Computed values

| Crystal | Space group | System | Theory | Remark | Result |
|---|---|---|---|---|---|
| tetragonal AlN2Ti | I4_1/amd, no. 141 | I bound to the Ti vacancy, I with 6 N and 3 Ti neighbours, one Al moved onto an Ti site | r²SCAN | - | net Bader charge of iodine 0.78 e; iodine atomic volume V from Bader partitioning 15.5 Å³ |
| adsorbate-free W(110) | - | I atom (bonded to 3 W of the surface; one of 4 alike) of reacted SiI4 (split into Si (on W) and 4 × I (on W)), at a coverage of 0.88/nm² | r2SCAN on r2SCAN+rVV10 geometries | other products may be lower | ground-state Bader charge of I -0.39 e; Bader charge of I with the core hole (hole charge included) -0.06 e; ΔN_Bader of the adsorbate (core-hole state minus ground state, overestimates charge transfer) 0.77; max–min spread in initial-state I 3d5/2 chemical shifts among like atoms 0.31 eV |